First-principles data

We ran HSE06+D3 on foordite (tin niobate) and found that its formation energy from the elements is -2.41 eV atom⁻¹.

Measurements on CuInS2 (I-42d) find a band gap of 1.53 eV (bulk). When chalcopyrite copper indium sulfide is calculated with r2SCAN0, the calculated band gap is 2.24 eV.